Compound & Case & Method & Remark & ⟨Z*⟩ of Pr [e] & ⟨Z*⟩ of Hf [e] & ⟨Z*⟩ of Zr [e] & ⟨Z*⟩ of O [e] \\
\hline
Hf$_{0.5}$Zr$_{0.5}$O$_{2}$:Pr (Pca2₁, 18.8% cation-site substitution, 4.69% of O sites vacant for charge balance) & fully relaxed, single Hf$_{13}$Zr$_{13}$Pr$_{6}$O$_{61}$ SQS & r2SCAN+rVV10 & the polar phase is strongly distorted & 4.14 & 5.20 & 5.29 & -2.64 \\